gas-phase dissociation AlMe2(NCO)⁺ → AlMe(NCO)⁺ + CH3 | ωB97M-V//ωB97X-D3(BJ) (remark: not checked against measurements) | dissociation energy at 0 K 0.91 eV
gas-phase dissociation GaCl2(OPh)⁺ → GaCl(OPh)⁺ (rearranged) + Cl | ωB97M-V//ωB97X-D3(BJ) (remark: not checked against measurements) | dissociation energy at 0 K 3.37 eV
Cl⁻ + RuCl(CO)4 dissociation channel of the weakly bound gas-phase adduct RuCl2(CO)4⁻ | ωB97M-V//ωB97X-D3(BJ) (remark: not checked against measurements) | dissociation energy at 0 K 1.30 eV
gas-phase dissociation GaMe2(hfac)⁻ → GaMe2 + hfac⁻, hfac: hexafluoroacetylacetonato | ωB97M-V//ωB97X-D3(BJ) (remark: not checked against measurements) | dissociation energy at 0 K 2.82 eV
the gas-phase dissociation GaCl(NH3)⁺ → Ga(NH3) + Cl⁺ | ωB97M-V//ωB97X-D3(BJ) (remark: not checked against measurements) | dissociation energy at 0 K 9.65 eV
reaction GeF2(NH2)2⁺(g) → GeF2(NH2)⁺(g) + NH2(g) | ωB97M-V//ωB97X-D3(BJ) (remark: not checked against measurements) | dissociation energy at 0 K 2.35 eV
gas-phase fragmentation of the Si2H3⁻ anion to SiH2Si⁻ and atomic hydrogen, parent molecule: disilenyl radical | ωB97M-V//ωB97X-D3(BJ) (remark: not checked against measurements) | dissociation energy at 0 K 3.19 eV
gas-phase dissociation Hf(vinyl)Cl3⁺ → Hf(vinyl)Cl2⁺ + Cl | ωB97M-V//ωB97X-D3(BJ) (remark: not checked against measurements) | dissociation energy at 0 K 2.72 eV
reaction GaI3⁺(g) → GaI2(g) + I⁺(g) | ωB97M-V//ωB97X-D3(BJ) (remark: not checked against measurements) | dissociation energy at 0 K 3.66 eV
the gas-phase dissociation SiI(OMe)3⁻ → SiI(OMe)2⁻ + OCH3 | ωB97M-V//ωB97X-D3(BJ) (remark: not checked against measurements; the ion is at best metastable) | dissociation energy at 0 K 2.51 eV
gas-phase dissociation SnMe(NH2)2⁻ → SnMe(NH2) + NH2⁻ | ωB97M-V//ωB97X-D3(BJ) (remark: not checked against measurements) | dissociation energy at 0 K 2.75 eV
gas-phase dissociation Se(NH2)(OiPr)⁺ → Se(NH2) + OiPr⁺ (rearranged) | ωB97M-V//ωB97X-D3(BJ) (remark: not checked against measurements; the ion is at best metastable) | dissociation energy at 0 K -0.12 eV
unimolecular decomposition of the isolated Ru(C4H6)(CO) cation to Ru(C4H6) + CO⁺, ligand: butadiene | ωB97M-V//ωB97X-D3(BJ) (remark: not checked against measurements) | dissociation energy at 0 K 9.37 eV
gas-phase dissociation Ru(acac)(CO)⁺ → Ru(CO) + acac⁺ (rearranged), acac: acetylacetonato | ωB97M-V//ωB97X-D3(BJ) (remark: not checked against measurements) | dissociation energy at 0 K 4.99 eV
gas-phase dissociation ZnMe(Me-amd)⁺ → Zn(Me-amd) + CH3⁺, Me-amd: N,N'-dimethylacetamidinato | ωB97M-V//ωB97X-D3(BJ) (remark: not checked against measurements) | dissociation energy at 0 K 5.60 eV
SiH2BrI⁻(g) → SiH2I(g) + Br⁻(g) | ωB97M-V//ωB97X-D3(BJ) (remark: not checked against measurements) | dissociation energy at 0 K 1.53 eV
gas-phase dissociation MoO(acac)2⁻ → MoO(acac)⁻ + acac, acac: acetylacetonato | ωB97M-V//ωB97X-D3(BJ) (remark: not checked against measurements; a ground state's spin is unsure; spin-contaminated) | dissociation energy at 0 K 3.74 eV
reaction SiF2ClBr⁺(g) → SiF2Br(g) + Cl⁺(g) | ωB97M-V//ωB97X-D3(BJ) (remark: not checked against measurements) | dissociation energy at 0 K 6.64 eV
unimolecular gas-phase decomposition of the rearranged CoClBr2 monocation to CoBr2 + Cl⁺ | ωB97M-V//ωB97X-D3(BJ) (remark: not checked against measurements; unsure, as CCSD(T) disagrees; an electronic state is unsure) | dissociation energy at 0 K 5.05 eV
reaction TaF3Cl2⁺(g) → TaF3Cl(g) + Cl⁺(g) | ωB97M-V//ωB97X-D3(BJ) (remark: not checked against measurements) | dissociation energy at 0 K 6.15 eV
gas-phase dissociation P(OH)3⁻ (in loosely held pieces) → P(OH)2 + OH⁻ | ωB97M-V//ωB97X-D3(BJ) (remark: not checked against measurements) | dissociation energy at 0 K 2.85 eV
gas-phase dissociation C2F5CN⁺ (much stretched) → CF2CF2CN + F⁺, parent molecule: pentafluoropropionitrile | ωB97M-V//ωB97X-D3(BJ) (remark: not checked against measurements; DFT may falsely share the charge between the ion's pieces) | dissociation energy at 0 K 10.52 eV
dissociation of gas-phase WF2Cl4⁺ into WFCl4⁺ and F | ωB97M-V//ωB97X-D3(BJ) (remark: not checked against measurements) | dissociation energy at 0 K 2.15 eV
reaction AgCl(NH3)⁺(g) → Ag(NH3)(g) + Cl⁺(g) | ωB97M-V//ωB97X-D3(BJ) (remark: not checked against measurements) | dissociation energy at 0 K 8.13 eV
unimolecular decomposition of the isolated ZrF2(NH2) cation to ZrF2 + NH2⁺ | ωB97M-V//ωB97X-D3(BJ) (remark: not checked against measurements; a ground state's spin is unsure) | dissociation energy at 0 K 8.69 eV
the gas-phase dissociation V(O)H2⁺ (rearranged) → V(O)H⁺ + H | ωB97M-V//ωB97X-D3(BJ) (remark: not checked against measurements) | dissociation energy at 0 K 3.26 eV
gas-phase dissociation ZnCl(Me-amd)⁻ → Zn(Me-amd)⁻ (rearranged) + Cl, Me-amd: N,N'-dimethylacetamidinato | ωB97M-V//ωB97X-D3(BJ) (remark: not checked against measurements) | dissociation energy at 0 K 3.42 eV
the gas-phase dissociation PtOCl2⁻ → PtOCl + Cl⁻ | ωB97M-V//ωB97X-D3(BJ) (remark: not checked against measurements; a ground state's spin is unsure; spin-contaminated) | dissociation energy at 0 K 2.38 eV
the gas-phase dissociation GaH2(OEt)⁻ → GaH(OEt) + H⁻ | ωB97M-V//ωB97X-D3(BJ) (remark: not checked against measurements) | dissociation energy at 0 K 2.84 eV
gas-phase dissociation Ni(CO)2(CNMe)⁻ → Ni(CO)2 + CNMe⁻ (as loosely held pieces), CNMe: methyl isocyanide | ωB97M-V//ωB97X-D3(BJ) (remark: not checked against measurements) | dissociation energy at 0 K 2.06 eV
gas-phase dissociation C2F6⁻ (much stretched) → CF3⁻ + CF3, parent molecule: hexafluoroethane | ωB97M-V//ωB97X-D3(BJ) (remark: not checked against measurements; the ion is at best metastable) | dissociation energy at 0 K 1.44 eV
gas-phase fragmentation of the H2NO⁻ anion to NH2⁻ and atomic oxygen | ωB97M-V//ωB97X-D3(BJ) (remark: not checked against measurements) | dissociation energy at 0 K 3.32 eV